* Al<sub>2</sub>Bi<sub>3</sub>GaH<sub>3</sub>Rb<sub>3</sub> [No. 146], ε_[1-100] = +2%, uniaxial: GW (G₀W₀@r2SCAN) calculated minimum vertical band gap 0.887 eV
* Bi<sub>2</sub>Ge<sub>2</sub>O<sub>7</sub> [No. 12], at 12 GPa: GW (G₀W₀@r2SCAN) calculated minimum vertical band gap 3.585 eV
* BaSe [No. 194]: DD-RSH-CAM calculated minimum vertical band gap 3.373 eV [measured: BaSe (NaCl type, Fm-3m): smallest direct gap = 3.66 eV (single crystal, 2 K, direct gap at X point)]
* Sr2CdO3 [Imm2], +0.8% biaxial strain in the (001) plane: OFR2 calculated minimum vertical band gap 1.723 eV
* CuPN2 [I-42d]: HSE calculated minimum vertical band gap 3.756 eV
* AsGaIn<sub>3</sub>P<sub>3</sub> [No. 6]: r2SCAN50 calculated minimum vertical band gap 3.428 eV
* BeSeTeZn [No. 160]: LDA calculated minimum vertical band gap 1.334 eV
* KF2 [R-3m]: HSEsol calculated minimum vertical band gap 2.672 eV
* Bi2O2Se [I4/mmm], +1.5% biaxial strain in the (110) plane: B1WC calculated minimum vertical band gap 2.218 eV, strain energy E<sub>s</sub> 4.094 meV/atom, average in-plane stress (σ<sub>xx</sub> + σ<sub>yy</sub>)/2 (tensile > 0) 2.592 GPa
* Al<sub>2</sub>CaO<sub>8</sub>Si<sub>2</sub> [No. 147]: HSE calculated minimum vertical band gap 6.863 eV
* CdSnTe<sub>4</sub>Zn<sub>2</sub> [No. 82]: PBEsol+D3(BJ) calculated minimum vertical band gap 1.388 eV
* Al<sub>2</sub>GeSe [No. 122], under biaxial strain of +2% in the (001) plane: DD-RSH-CAM calculated minimum vertical band gap 1.897 eV
* TiRuTe [F-43m], on the lattice of ZrRuTe: LDA calculated minimum vertical band gap 0.749 eV
* F<sub>6</sub>HgPd [No. 148]: GGA-PBEsol calculated minimum vertical band gap 1.562 eV
* AgAlS<sub>4</sub>Sn [No. 82], under biaxial strain of +0.8% in the (001) plane: HSE calculated minimum vertical band gap 2.905 eV
* Fr3CsPt2H4 [Amm2]: HSE calculated minimum vertical band gap 2.067 eV